Q: What does HISS give for an oxygen vacancy close to the interface between amorphous Al2O3 and (-201) β-Ga2O3 (depth in a-Al2O3 = 1.1 Å, relative to interface 1) (remark: one site in one model; shallow levels aren't counted; a lower structure may be missing)?
A: The stable charge with the Fermi level at the VBM of β-Ga2O3 is 2 e and the stable charge with the Fermi level at the CBM of β-Ga2O3 is 0.00 e.